Task: estimate the LAK on r²SCAN geometries result for an O atom (bonded to 1 In and 3 Zn at 1.97 to 2.06 Å) in amorphous In-Zn oxide (In:Zn = 1:5) (defect-free, quenched sample 1) (remark: such values missed their lab check; a learned potential made the glass; the sign means little, as η is near 1).
Answer: ¹⁷O quadrupolar coupling constant C_Q -2.12 MHz

Q: What does DD-r²SCAN give for the Al_N defect in wurtzite AlN [P6_3mc, no. 186] (ground-state structure at each charge state q) (remark: not checked against measurements)?
A: The relaxation volume in charge state +1 with the Fermi level at the valence band maximum is 17.8 Å³, the relaxation volume (charge state +1, electron reservoir at the CBM) is 24.8 Å³, the formation energy shift per percent of tensile biaxial (001) strain, q = +1, at EF = EV is -271 meV/% and the formation energy change per unit tensile strain under [100] uniaxial stress, q = +1, EF at the valence band maximum is -97 meV/%.

Task: estimate the harmonic transition-state theory on rev-vdW-DF2 result for the transfer of one hydrogen atom from SiH3N(CH3)2* to the surface, leaving SiH2N(CH3)2*, on Ni/Si-terminated NiSi(111) with Si preadsorbed at an areal density of 2.6 nm⁻² (simulation cell of 1.16 nm² in the surface plane) (remark: this method missed its lab check on clean surfaces' barriers; the saddle is mainly another motion than the bond's breaking; may be too fast, as any rise to the separated fragments isn't counted).
Answer: 200 °C forward rate constant, log10(k/s⁻¹) 8.4, 300 °C forward rate constant, log10(k/s⁻¹) 9.1, 400 °C forward rate constant, log10(k/s⁻¹) 9.6 and log10 of the reactive sticking probability at 300 °C -1.6

Task: estimate the r²SCAN result for tungsten diffusing by the vacancy mechanism in TiC [Fm-3m, no. 225] (substitutional on the Ti site, paired with V_Ti) (remark: not checked against measurements; a lower, disordered structure isn't counted).
Answer: impurity–vacancy binding energy (positive if attractive) -0.19 eV

Task: estimate the ωB97M-V//ωB97X-D3(BJ) result for gaseous GaCl2(thf) (name: dichloro(tetrahydrofuran)gallium) (remark: not checked against measurements).
Answer: electron affinity (adiabatic, anion in loosely held pieces) 2.63 eV

Q: What does RPBE//rev-vdW-DF2 give for the reaction Ru(acac)2(CO)2* → Ru(CH3C(O)CHC(CH2)O)(acac)(CO)2* + H* on Ru(0001) (acac: acetylacetonate)?
A: The ETS relative to the gas-phase reactant is 0.58 eV.

Q: What does LAK on r²SCAN geometries give for a Zn atom (bonded to 4 O; 3.66 Å from the defect) at interstitial H (charge -1; as H on metal; nearest metals Ga at 1.8 Å, Zn at 1.8 Å, Zn at 2.0 Å, Ga at 2.7 Å and In at 3.5 Å) in InGaZnO4 (amorphous, quench rate = 270 K/ps) (remark: such values missed their lab check; a learned potential made the glass; usually not the lowest form at this charge)?
A: The C_Q(⁶⁷Zn) is 19.0 MHz.

Q: What does RPBE ΔSCF on r²SCAN+rVV10 geometries give for a surface Co atom (bonded to 6 Si, and to C of the adsorbate; 0.1 Å below the adsorbate-free surface's top heavy atom) beside intact adsorbed CoCp(CO)2 on clean CoSi2(111) with the surface stacking sequence Si/Co/Si (adsorption density 0.91 nm⁻²) (remark: its lab check passed, but had no case like this; partly dissociated, with a bond stretched by over 18%)?
A: The Co 2p3/2 relative binding energy (substrate line set to zero) is 0.27 eV.